## initially bare (10-10) surface of GaN after replacing 6.1 N per nm² with 3 F each, 0.99 nm² surface cell
r2SCAN+rVV10 results
remark: a rebuilt layer, which a real surface needn't reach; from a provisional projection
mean ICOHP per F–Ga bond, added F with 2 Ga neighbours: -4.42 eV
avg. F-Ga bond order from ICOBI, added F on 2 Ga: 0.38